r²SCAN+U gives monoclinic Li5Ni13O18 (C2/m) (remark: the magnetic order is undecided) a total magnetic moment per atom of 0.1 μ_B/atom.
DFT (r2SCAN) predicts that SrLaMgRuO6 (R3) has a maximum local magnetic moment of 1.54 Bohr magnetons, a magnetisation μ0M of 0.00 T and a magnetic energy difference ΔE = E_other − EFM (lowest-energy other order) of -33 meV per magnetic atom.
r²SCAN+D4, harmonic predicts that trigonal Ge2As2Te5 (P-3m1) has a lowest zone-center optical phonon frequency from r2SCAN (imaginary modes shown as negative) of -83 cm⁻¹, a highest zone-centre mode frequency from r²SCAN, neglecting LO–TO splitting of 194 cm⁻¹, a lowest cell-doubling phonon frequency (r2SCAN, negative if imaginary) of -57 cm⁻¹, a r2SCAN most negative phonon frequency (0 if no imaginary modes) of -83 cm⁻¹ and a highest lattice vibrational frequency from the r2SCAN meta-GGA of 194 cm⁻¹.
PBEsol, harmonic predicts that tetragonal CaTiO3 (I4/mcm) has a PBEsol frequency of the lowest zone-center optical mode (imaginary given as negative) of -105 cm⁻¹, a PBEsol wavenumber of the highest mode at q = 0 with no LO-TO correction of 828 cm⁻¹, a lowest phonon frequency at cell-doubling q-points (PBEsol, negative if imaginary) of -89 cm⁻¹, a GGA-PBEsol frequency of the leading phonon instability (negative, 0 if absent) of -105 cm⁻¹ and a maximum phonon frequency (PBEsol) of 830 cm⁻¹.
hybrid DFT (HSE06) predicts that triclinic Sm4Ni3WO12 (P-1) has an enthalpy of formation of -2.7 eV/atom.
DFT (r2SCAN) predicts that orthorhombic RbBrF4 (Amm2) has a density of 3.13 g/cm³ and a cohesive energy (E_coh) of 2.64 eV/atom.
r²SCAN+rVV10 gives orthorhombic K2Mn2FeS4 (Ibam) a total magnetic moment per atom of 0.0 μ_B/atom.
DFT (r2SCAN) predicts that triclinic Cu5F14 (P-1) has a cell volume per atom of 12 Å³/atom.
HSEsol gives orthorhombic TlCaI3 (Imma) an enthalpy of formation of -1.3 eV/atom.
DFT (r2SCAN) gives HTT La2CuO4 a maximum local magnetic moment of 0.50 Bohr magnetons and a magnetisation μ0M of 0.00 T. In the lab, La2CuO4 (Cmce) shows an ordered moment of 0.5 μB (for Cu, approximate).
r²SCANh gives orthorhombic ordered In0.5Al0.5P (Pna21) a cell volume per atom of 23 Å³/atom.
r²SCAN+U gives triclinic Ca7Fe2O10 (P-1) a cell volume per atom of 14 Å³/atom.